Calculated properties

MS-PBEl predicts that Y3Ag2Al7 [R-3m] has a density of states within about 0.4 eV of the Fermi level of 0.351 states/eV per atom.
mBEEF predicts that Sc6AsSe5 [C2/m] has a density of states within about 0.4 eV of the Fermi level of 0.525 states/eV per atom.
AM05 predicts that Y2Cu2Ge [C2/m] has a density of states within about 0.4 eV of the Fermi level of 0.639 states/eV per atom.
r2SCAN gives a neutral Ba vacancy (next to 2 N and 1 P) in Ba6PN2 [P-1] (36-atom cell) a density of states within about 0.4 eV of the Fermi level of 0.420 states/eV per atom.
r2SCAN gives a neutral Ti vacancy in TiRuRhZn [P4mm] (32-atom cell) a density of states within about 0.4 eV of the Fermi level of 0.646 states/eV per atom.
SOGGA predicts that Ag substituting for Rh in Sc4RhNi2Zn [R-3m] (1 in 4) has a density of states within about 0.4 eV of the Fermi level of 0.706 states/eV per atom.
HSE06 gives a Mo atom occupying a Zr lattice site (15-fold site) in MgZr3N [Cmcm] (on 1 of 18 sublattice sites) a density of states within about 0.4 eV of the Fermi level of 0.435 states/eV per atom.
HSE06 predicts that the neutral N vacancy (next to 6 Cr) in Mo3Cr2N5 [P-6m2] (supercell of 40 atoms) has a density of states within about 0.4 eV of the Fermi level of 0.449 states/eV per atom.
LDA gives Ca2Au3Al4Si2 [Cmmm] a density of states within about 0.4 eV of the Fermi level of 0.328 states/eV per atom.
HSE06 predicts that ordered Sn0.4375Ge0.375Si0.1875 [P3m1] has a density of states within about 0.4 eV of the Fermi level of 0.098 states/eV per atom.
PBEsol gives TiPd2 [I4/mmm] a density of states within about 0.4 eV of the Fermi level of 0.645 states/eV per atom.
PBEsol predicts that a neutral In interstitial in In3Se2S2 [R3m] (28-atom cell) has a density of states within about 0.4 eV of the Fermi level of 0.224 states/eV per atom.